* CaTi2O4 (Cmcm): PBEsol+DMFT largest lasting moment of a d shell in the paramagnet 0.218 μB, largest instantaneous moment of a d shell 1.335 μB